DFT results

1. W2Ti (Cmmm), +0.75% biaxial strain in the (001) plane: MACE-MPA-0 (machine-learned potential) volume 16 Å³/atom
2. Mg4SeTe3 (P3m1), -0.5% biaxial strain in the (0001) plane: LDA volume 30 Å³/atom